DFT results

| crystal | symmetry | system | method | remark | result | experiment |
|---|---|---|---|---|---|---|
| strontium trisulfide | Pc, No. 7 | - | r2SCAN | - | mean S NN distance 2.080 angstrom | - |
| LaZn5P | P4/mmm, No. 123 | lattice fixed to that of LaPd5P | PBEsol | - | density of electronic states g(E) within roughly 0.2 eV on either side of the Fermi level 0.586 states/eV per atom | - |
| LiRb2TeF | P4/mmm, No. 123 | - | PBEsol+D3 | - | atomic volume 27 Å³/atom | - |
| Eu2HfZrP4 | P2/m, No. 10 | - | MACE-MPA-0 (machine-learned potential) | not the ground state | frequency of the lowest Γ-point optical mode (negative values denote imaginary frequencies) 83.23 cm⁻¹ | - |
| lithium bismuthide | Immm, No. 71 | - | r2SCAN | - | calculated band gap 0.8 eV | Li3Bi (Fm-3m): band gap 0.7 eV (thermal gap) |
| YCuSnSeS2 | Cc | - | BEEF-vdW | doubtful | electron effective mass 0.86 m0 | - |
| La2ScSn2 | Immm, No. 71 | lattice fixed to that of La2ScGe2 | r2SCAN | - | electron-phonon resistivity at 300 K 51 μΩ cm | - |
| Ti2TeSe5 | Pm, No. 6 | - | r2SCAN+D3(BJ) | - | atomic volume 23 Å³/atom | - |